DFT results

formula & symmetry & case & theory & result \\
\hline
ordered AlAs$_{0.5}$Sb$_{0.5}$ & No. 25 & - & TASK & electron effective mass m* 0.30 m_0 \\
ordered Sn$_{0.5}$Ge$_{0.5}$ & No. 164 & +1.6% biaxial strain in the (0001) plane, other dimensions held & SevenNet-0 (machine-learned potential) & strain energy E$_{s}$ 3.775 meV per atom; average in-plane stress (tensile positive) 1.240 GPa \\
gamma'-MoC & - & - & PBEsol+DMFT & largest screened d-shell local moment in the paramagnetic phase 0.099 Bohr magnetons; largest instantaneous d-shell moment m$_{inst}$ 1.731 Bohr magnetons; mass enhancement m*/m 1.107 \\
CuIn$_{4}$AlSe$_{8}$ (copper indium aluminum selenide) & No. 111 & - & HSE06 & unit cell dimension a 5.839 Å; unit-cell parameter c 11.38 Å; theoretical density 5.059 g/cm^3; average nearest-neighbor distance ⟨d$_{NN}$⟩ 2.469 Å \\